Computed values

- orthorhombic PtSi₂ (Pnnm, #58), aluminum on the silicon site (Al_Si), 1 out of 16: DFT-PBEsol density of states N(E) averaged over approximately EF ± 0.4 eV 0.336 states/eV per atom
- mitrofanovite Pt₃Te₄, boron on the tellurium site (B_Te) (site 2 of 2), 1 out of 16: r2SCAN+D3(BJ) density of states N(E) averaged over approximately EF ± 0.4 eV 0.331 states/eV per atom
- cubic CuF₃ (copper trifluoride) (Im-3, #204), cadmium on the copper site (Cd_Cu), 1 out of 8: r2SCAN+D3(BJ) density of states N(E) averaged over approximately EF ± 0.4 eV 0.328 states/eV per atom
- TaSi2 (P3212): r2SCAN+D3(BJ)-ATM density of states N(E) averaged over approximately EF ± 0.4 eV 0.283 states/eV per atom